Simulation summary

crystal; system; functional; remark; layer-resolved ECoN averaged over both slab faces, cation layer 1 from the surface; layer-resolved ECoN averaged over both slab faces, cation layer 2 from the surface; layer-resolved ECoN averaged over both slab faces, cation layer 3 from the surface
a free-standing (100) film of 6 cation layers cut from non-polar orthorhombic (Pbcn) ZrO2; indexed on a 5.0 × 5.6 × 5.2 Å cell, at +1.5% biaxial strain, bare; r2SCAN+rVV10; "not checked against measurements; the Pbcn crystal isn't quite a minimum"; 4.6; 5.9; 5.8